Computed values

formula & case & method & remark & IR intensity gain per cell, expressed as a single line of equal peak height [km/mol] \\
\hline
(101) surface of α-cristobalite SiO$_2$ with 4.9 Q³ silanols/nm² & gain peak (mostly the Si-O stretch of O bonded to Al and Si) in the infrared difference spectrum (after less before, reacting groups only, field normal to the surface, 20 cm-1 line width) of the step Al-O-H* + Hf(NMe2)4 → Al-O-Hf(NMe2)3* + HNMe2 (earlier: AlMe3 monomer binds at O-H and loses Me as CH4, then H2O replaces the grafted group's Me with OH, releasing CH4 (twice)), slab model with a cell area of 1.6 nm² & r²SCAN+rVV10 & not checked against measurements; the product may have lower forms & 84 \\
2×1-reconstructed (100) face of silicon with each row consisting of identically oriented NH$_2$–Si–Si–H dimers & gain peak (mostly the symmetric C-H stretch of CH3 bonded to N) in the infrared difference spectrum (after less before, reacting groups only, field normal to the surface, 20 cm-1 line width) of the step N-H* + Hf(NEtMe)4 → N-Hf(NEtMe)3* + HNEtMe, slab model with a cell area of 1.2 nm² & r²SCAN+rVV10 & not checked against measurements; the product may have lower forms & 95 \\